## bare GaN(10-10), surface Ga atom (bonded to 3 N, and to O of the adsorbate; level with the adsorbate-free surface's top heavy atom) beside the adsorbed product of the step MoO2Cl2 → MoO2Cl* + Cl*, coverage 1.01 per nm²
HSE06 ΔSCF on r2SCAN+rVV10 geometries results
remark: its lab check passed, but had no case like this; the product may have lower forms
Ga 2p3/2 BE shift from the substrate signal: 0.19 eV

## clean a-InGaZnO4 slab, surface Ga atom (bonded to 3 O, and to C of the adsorbate; 1.2 Å below the adsorbate-free surface's top heavy atom) beside intact adsorbed CF2, surface coverage 0.86 nm⁻²
PBEsol ΔSCF on r2SCAN+rVV10 geometries results
remark: its lab check passed, but had no case like this; one small patch, and a learned potential made the glass; at best metastable, as a reacted form is lower; a bond of the surface opens
Ga 2p3/2 BE shift from the substrate signal: 0.36 eV

## clean (0001) surface of ruthenium, Ga atom (in C2H5Ga; bonded to C, and to 3 Ru of the surface) of reacted GaEt3 (split into C2H5Ga (on Ru) and 2 × C2H5 (on Ru)), surface coverage 0.99 nm⁻²
PBEsol ΔSCF on r2SCAN+rVV10 geometries results
remark: not checked against measurements; other products may be lower
core-level Ga 2p3/2 binding-energy shift (relative to Ga bonded to 3 C in gaseous GaEt3, after adding the adsorbate-free surface's work function): -1.54 eV

## bare GaAs(110), Ga atom (in C2H6Ga; bonded to 2 C, and to As of the surface) of reacted GaMe3 (split into C2H6Ga (on As) and CH3 (on Ga)), coverage 0.74 per nm²
PBEsol ΔSCF on r2SCAN+rVV10 geometries results
remark: not checked against measurements; other products may be lower
Ga 2p3/2 binding energy shift relative to Ga bonded to 3 C in gas-phase trimethylgallium: -0.89 eV

## pristine β-Ga2O3(010), surface Ga atom (bonded to 3 O, and to O of the adsorbate; 0.1 Å above the adsorbate-free surface's top heavy atom) beside reacted acetylacetone (enol) (split into C5H7O2 (on Ga) and H (on O)), surface coverage 0.73 nm⁻²
PBEsol ΔSCF on r2SCAN+rVV10 geometries results
remark: its lab check passed, but had no case like this; the surface is metastable, as it has a lower form; other products may be lower
Ga 2p3/2 BE shift from the substrate signal: 0.70 eV

## SiO2(101) (α-cristobalite, single SiOH: 4.9 nm⁻²), Ga atom (in C6H19GaHfN3O2; bonded to 2 O, and to 2 O of the surface) of the adsorbed product of the step Ga-O-H* + Hf(NMe2)4 → Ga-O-Hf(NMe2)3* + HNMe2 (earlier: GaMe3 binds at O-H and loses Me as CH4, then H2O replaces the grafted group's Me with OH, releasing CH4 (twice)), surface coverage 0.61 nm⁻²
PBEsol ΔSCF on r2SCAN+rVV10 geometries results
remark: not checked against measurements; the product may have lower forms
Ga 2p3/2 binding energy shift relative to Ga bonded to 3 C in gas-phase trimethylgallium: 0.46 eV

## clean (111) surface of iridium, Ga atom (in CH3Ga; bonded to C, and to 3 Ir of the surface) of reacted GaMe3 (split into CH3Ga (on Ir) and 2 × CH3 (on Ir)), surface coverage 0.98 nm⁻²
r2SCAN ΔSCF on r2SCAN+rVV10 geometries results
remark: not checked against measurements; other products may be lower
core-level Ga 2p3/2 binding-energy shift (relative to Ga bonded to 3 C in gaseous GaMe3, after adding the adsorbate-free surface's work function): -1.49 eV
initial-state part of the Ga 2p3/2 shift (relative to Ga bonded to 3 C in gaseous GaMe3, after adding the adsorbate-free surface's work function): 1.75 eV
final-state (screening) part of the Ga 2p3/2 shift (relative to Ga bonded to 3 C in gaseous GaMe3, after adding the adsorbate-free surface's work function): -3.24 eV

## gaseous gallium trifluoride (GaF3), Ga atom (bonded to 3 F), isolated gas-phase molecule
PBEsol ΔSCF on r2SCAN+rVV10 geometries results
remark: its lab check passed, but lacked some of these elements
Ga 2p3/2 binding energy shift relative to Ga bonded to 3 C in gas-phase trimethylgallium: 3.82 eV

## (0001) face of beta-Si3N4 bearing 6.0 NH2 and 6.0 NH species per square nanometre, Ga atom (in CH5GaN; bonded to N and C, and to 2 N of the surface) of the adsorbed product of the step N-GaMe2* + NH3 → N-GaMe(NH2)* + CH4 (earlier: GaMe3 binds at N-H and loses Me as CH4), surface coverage 0.67 nm⁻²
HSE06 ΔSCF on r2SCAN+rVV10 geometries results
remark: not checked against measurements; the product may have lower forms
Ga 2p3/2 binding energy shift relative to Ga bonded to 3 C in gas-phase trimethylgallium: -2.41 eV

## Cl-covered Si(100)-p(2×1) with all dimers doubly occupied (one Cl per dimer Si), Ga atom (in C2H6Ga; bonded to 2 C, and to Cl of the surface) of reacted GaMe3 (split into C2H6ClGa (with Cl from the slab, with no bond to the surface) and CH3 (on Si)), surface coverage 0.85 nm⁻²
r2SCAN ΔSCF on r2SCAN+rVV10 geometries results
remark: not checked against measurements; other products may be lower
Ga 2p3/2 binding energy shift relative to Ga bonded to 3 C in gas-phase trimethylgallium: 0.04 eV
initial-state part of the Ga 2p3/2 shift (relative to Ga bonded to 3 C in gaseous GaMe3): 1.16 eV
final-state (screening) part of the Ga 2p3/2 shift (relative to Ga bonded to 3 C in gaseous GaMe3): -1.12 eV